First-principles data

r2SCAN molecular dynamics run on initially bare Si(100), with buckled dimers (p(2×2)), after adding 10.2 Cl per nm², one impact of a neutral 5 eV H atom, incident along the normal, aimed at a point 0.1 Å from the highest Si atom, on a line that passes 1.85 Å from Cl 1.0 Å above the top and 0.10 Å from Si at the top, slab at 0 K, depths below the host's highest atom, negative above it (remark: one trajectory, not a mean) finished: distance from the projectile to the nearest atom at 0.3 fs = 3.00 Å, distance from the projectile to the nearest atom at 2.3 fs = 2.53 Å, distance from the projectile to the nearest atom at 4.4 fs = 2.14 Å, distance from the projectile to the nearest atom at 6.6 fs = 1.51 Å, distance from the projectile to the nearest atom at 8.9 fs = 1.07 Å, distance from the projectile to the nearest atom at 10.6 fs = 1.30 Å